{"formula": "the first intermediate in the aqueous cleavage of the Si-H bond of SiF3-H by HF2⁻", "case": "3 further explicit waters, etchant at 1 mol/L, associative path; at this point: adduct", "xc": "B3LYP-D4/C-PCM", "Si–H distance to the leaving group [angstrom]": 1.471}
{"formula": "OH-terminated amorphous SiO2 (4.1 OH nm⁻²)", "case": "reaction O-H* + Ru(EtCp)2 → O-Ru(EtCp)* + EtCpH (Ru(EtCp)2 = bis(ethylcyclopentadienyl)ruthenium) at a full inhibitor layer of butyl(dimethylamino)dimethylsilane (bound by SiMe2(nBu)(NMe2) + H* → SiC6H15* + C2H7N; 2.1 per nm²), surface cell area 1.45 nm²", "xc": "r2SCAN+rVV10", "remark": "an unconfirmed saddle; one patch of a glass that a learned potential made; the slab has a lower form", "r‡(H–C) for the reacting atoms [angstrom]": 1.36, "r‡(Ru–O) for the reacting atoms [angstrom]": 2.24, "r‡(O–H) for the reacting atoms [angstrom]": 1.23, "rTS(Ru–C), shortest of 5 reacting contacts [angstrom]": 2.14, "TS Ru–C distance (reacting, longest of 5) [angstrom]": 2.97}
{"formula": "OH-terminated amorphous TiO2 (4.1 OH nm⁻²)", "case": "reaction O-H* + HfCl4 → O-HfCl3* + HCl at a full inhibitor layer of pyridine (bound by pyridine + H* → C5H6N*; 1.4 per nm²), less one molecule per cell,, at a gas pressure of 10 Pa, in a 1.46 nm² simulation cell", "xc": "transition-state theory on optB88-vdW//r2SCAN+rVV10", "remark": "not checked against measurements; one patch of a glass that a learned potential made; with estimated vibrations", "log₁₀ of the net reaction rate per surface site (s⁻¹) at 150 °C, side reactions ignored": -3.1, "log₁₀ of the net reaction rate per surface site (s⁻¹) at 250 °C, side reactions ignored": 0.0, "log₁₀ of the net reaction rate per surface site (s⁻¹) at 350 °C, side reactions ignored": 2.1}
{"formula": "corundum (Al2O3)", "case": "indium interstitial (In_{i}), at the global minimum of its migration energy profile", "xc": "r²SCAN", "remark": "a rival form or path lies close; not checked against measurements", "relaxation volume (charge state +1, electron reservoir at the VBM) [Å3]": 28.7, "Ω_rel for q = +1 with EF at the conduction-band minimum [Å3]": 36.6}
{"formula": "gas-phase electron-impact dissociative ionization MnBr(CO) + e⁻ → Br⁺ + Mn(CO) + 2e⁻", "xc": "B2GP-PLYP-D3(BJ)//ωB97X-D3(BJ)", "remark": "not checked against measurements; spin-contaminated; a ligand is only loosely held, with no true bond", "thermochemical onset at 0 K [eV]": 14.81}
{"formula": "HCOOH* dissociation into HCO* and OH* on Ir(111)", "xc": "RPBE//rev-vdW-DF2", "remark": "not checked against measurements", "surface reaction energy ΔE, each adsorbate in its own cell [eV]": 0.38}
{"formula": "interstitial molecular O2 in amorphous indium zinc oxide (In:Zn = 1:3)", "case": "site bordering a void, geometry at charge 0: spin-triplet O2, both O atoms without metal bonds", "xc": "r²SCAN", "remark": "a learned potential made the glass; not checked against measurements, and a related check on crystals missed; one site in one model; in a larger cell the conduction band may take its electrons", "(2-/0) transition level below the conduction band [eV]": 0.10, "(-/0) acceptor level below the conduction band [eV]": 0.02, "(2-/-) double acceptor level below the conduction band [eV]": 0.17}
{"formula": "one F atom replacing one O atom in amorphous Ga-Zn oxide (Ga:Zn atomic ratio 1:5)", "case": "O site whose first shell was Zn at 1.82, 2.05, 2.12 and 2.18 Å, electron chemical potential at the CBM, atomic chemical potentials set by ½F2 and ½O2", "xc": "HISS", "remark": "a learned potential made the glass; not checked against measurements; one site in one model", "charged-state formation energy (q = +1) [eV]": -0.38, "charged-state formation energy (q = -1) [eV]": -0.57}
{"formula": "amorphous mixed oxide of indium, gallium and zinc in the atomic proportions 2:1:1", "case": "O atom (bonded to 2 In, 1 Ga and 1 Zn at 1.84 to 2.21 Å), non-defective cell, melt-quench realization 4", "xc": "r²SCAN", "remark": "such values missed their lab check; a learned potential made the glass", "NQCC C_Q for ¹⁷O [MHz]": -2.59, "electric field gradient asymmetry parameter": 0.36}
{"formula": "dissociation of an isolated CFI molecule into CF and I⁻ upon capture of a free electron", "xc": "PBE0-D3(BJ)//ωB97X-D3(BJ)", "remark": "not checked against measurements", "thermochemical onset at 0 K [eV]": -0.94}
{"formula": "N(CH3)2 adlayer on the Si-terminated (10-11) surface of hexagonal MoSi2", "case": "supercell area of 1.07 nm²", "xc": "optB88-vdW//rev-vdW-DF2", "remark": "not checked against measurements; the surface itself rearranges; at best metastable in rev-vdW-DF2; may be far too high, as forms that rebuild the surface were set aside", "integral formation energy per adsorbate at 7.5 nm⁻² coverage, vs. CH4(g), NH3(g) and H2(g) [eV]": 2.32}
{"formula": "cubic NiAl", "sg": "Pm-3m", "case": "ledge along [1-10] on the (110)-oriented surface, unreconstructed single-layer step, vicinal (4 4 -1) surface, terrace width 11.4 Å, second most stable edge termination in PBEsol at mid-range chemical potentials, lowest-coordinated atom Ni (CN 7), deficit of 0.5 Al atoms per period relative to bulk and terraces, for the Al atom with CN 9 (cutoff 2.98 Å)", "xc": "PBEsol", "displacement u⊥ from the bulk lattice site (normal to the vicinal plane, positive outwards) [angstrom]": 0.00, "average relative bond-length change Δd/d_bulk [%]": 0.0}